crystal; symmetry; theory; result; experiment
Pd₂Al₃O₇; P3; r²SCAN; "density ρ 5.76 g/cm3; energy above the convex hull of competing phases 102 meV/atom; cohesion energy 5.41 eV atom⁻¹; Fermi-level density of states 0.17 per eV per atom"; -
RuNF₂; C2/c; r2SCAN+rVV10; "density ρ 5.59 g/cm3; energy above the convex hull of competing phases -55 meV/atom; cohesion energy 4.63 eV atom⁻¹; Fermi-level density of states 0.25 per eV per atom"; -
RuSi₃; I4/mmm; r²SCAN; "density ρ 4.67 g/cm3; energy above the convex hull of competing phases 338 meV/atom; cohesion energy 5.16 eV atom⁻¹; Fermi-level density of states 0.32 per eV per atom"; -
La₂Pa₂O₇; Fd-3m; r²SCAN; "density ρ 8.24 g/cm3; energy above the convex hull of competing phases -8 meV/atom; cohesion energy 7.50 eV atom⁻¹"; -
Sr3HfO5; Fm-3m; r²SCAN; "density ρ 4.95 g/cm3; energy above the convex hull of competing phases 219 meV/atom; cohesion energy 6.02 eV atom⁻¹"; -
W₃Co₅B₂; Cmmm; r²SCAN; "density ρ 13.37 g/cm3; energy above the convex hull of competing phases 134 meV/atom; cohesion energy 6.08 eV atom⁻¹; Fermi-level density of states 0.68 per eV per atom"; -
GaHfF₇; Cmme; r2SCAN+rVV10; "density ρ 6.06 g/cm3; energy above the convex hull of competing phases 31 meV/atom; cohesion energy 5.34 eV atom⁻¹"; -
CoPd₅Ge₃; R3m; r²SCAN; "density ρ 10.19 g/cm3; energy above the convex hull of competing phases 39 meV/atom; cohesion energy 4.50 eV atom⁻¹; Fermi-level density of states 0.28 per eV per atom"; -
MoPt₃P₅; Pca2₁; r2SCAN+rVV10; "density ρ 9.77 g/cm3; energy above the convex hull of competing phases 140 meV/atom; cohesion energy 5.27 eV atom⁻¹; Fermi-level density of states 0.29 per eV per atom"; -
V₄SiAs₄; P4/mmm; r2SCAN+rVV10; "density ρ 5.96 g/cm3; energy above the convex hull of competing phases 389 meV/atom; cohesion energy 4.31 eV atom⁻¹; Fermi-level density of states 0.47 per eV per atom"; -
Cd₃NiCr₈S₁₆; Cmc2₁; r²SCAN; "density ρ 4.19 g/cm3; cohesion energy 3.93 eV atom⁻¹"; -
SrMgPF; P6₃mc; r²SCAN; "density ρ 3.21 g/cm3; energy above the convex hull of competing phases 49 meV/atom; cohesion energy 4.21 eV atom⁻¹"; -
V₄Mn₂C₅; R-3m; r²SCAN; "density ρ 6.06 g/cm3; cohesion energy 6.15 eV atom⁻¹; Fermi-level density of states 0.478 per eV per atom"; -
InGe₃N₅; P2₁; r²SCAN; "density ρ 5.63 g/cm3; energy above the convex hull of competing phases 73 meV/atom; cohesion energy 4.30 eV atom⁻¹"; -
ZnTi₂Se₄; Fd-3m; r²SCAN; "density ρ 5.16 g/cm3; energy above the convex hull of competing phases 31 meV/atom; cohesion energy 4.18 eV atom⁻¹; Fermi-level density of states 0.44 per eV per atom"; -
CaMnSiO₄F; P-1; r²SCAN; "density ρ 3.62 g/cm3; cohesion energy 5.76 eV atom⁻¹"; -
NiGe₂O₆; P4₂/mnm; r2SCAN+U; density ρ 6.08 g/cm3; -
NbFeC₂; R-3m; r²SCAN; "density ρ 7.49 g/cm3; energy above the convex hull of competing phases 412 meV/atom; cohesion energy 6.49 eV atom⁻¹; Fermi-level density of states 0.25 per eV per atom"; -
Sr2YSnN3; C2/m; r²SCAN; "density ρ 5.30 g/cm3; energy above the convex hull of competing phases 57 meV/atom; cohesion energy 4.63 eV atom⁻¹"; -
NbP₂Se₇; Pbam; r2SCAN+rVV10; "density ρ 4.63 g/cm3; energy above the convex hull of competing phases 0 meV/atom; cohesion energy 3.64 eV atom⁻¹"; -
Mn₂O₃; R-3; r2SCAN+U; "density ρ 5.23 g/cm3; energy above the convex hull of competing phases 64 meV/atom"; Mn2O3 (phase not stated): density 4.9 g/cm³
Ag₂CuSbO₄; P1; r2SCAN+rVV10; "density ρ 7.50 g/cm3; energy above the convex hull of competing phases 46 meV/atom; cohesion energy 3.98 eV atom⁻¹; Fermi-level density of states 0.19 per eV per atom"; -
BaPdSc₂O₆; C2/m; r²SCAN; "density ρ 4.54 g/cm3; energy above the convex hull of competing phases 81 meV/atom; cohesion energy 5.80 eV atom⁻¹"; -
Sr₇LaSc₂V₆O₂₄; C2/m; r²SCAN; "density ρ 5.37 g/cm3; energy above the convex hull of competing phases 32 meV/atom; cohesion energy 6.20 eV atom⁻¹; Fermi-level density of states 0.12 per eV per atom"; -
Ge2Si3Se5; P-1; r2SCAN+rVV10; "density ρ 4.17 g/cm3; energy above the convex hull of competing phases 35 meV/atom; cohesion energy 3.95 eV atom⁻¹"; -
YSbS₃; Pnma; rev-vdW-DF2; "density ρ 4.49 g/cm3; energy above the convex hull of competing phases 21 meV/atom"; -
Li₃IrO₃; P4₂/mnm; r²SCAN; "density ρ 6.21 g/cm3; energy above the convex hull of competing phases 56 meV/atom; cohesion energy 4.50 eV atom⁻¹"; -
BiRhRuO₆; P2₁/c; r2SCAN+rVV10; "density ρ 8.13 g/cm3; energy above the convex hull of competing phases 47 meV/atom; cohesion energy 4.70 eV atom⁻¹; Fermi-level density of states 0.27 per eV per atom"; -
Sr₂CuNiCoFeN₄; P-1; r²SCAN; "density ρ 5.23 g/cm3; energy above the convex hull of competing phases 121 meV/atom; cohesion energy 4.39 eV atom⁻¹"; -
Bi₄O₅S; P4/mmm; r2SCAN+rVV10; "density ρ 7.96 g/cm3; energy above the convex hull of competing phases 243 meV/atom; cohesion energy 3.74 eV atom⁻¹"; -
HfMnCoAl; P4/nmm; r²SCAN; "density ρ 9.09 g/cm3; energy above the convex hull of competing phases 46 meV/atom; Fermi-level density of states 0.52 per eV per atom"; -
MoC; Amm2; r²SCAN; "density ρ 8.67 g/cm3; energy above the convex hull of competing phases 20 meV/atom; cohesion energy 6.76 eV atom⁻¹; Fermi-level density of states 0.21 per eV per atom"; MoC (phase not stated): density 9.15 g/cm³ (298 K)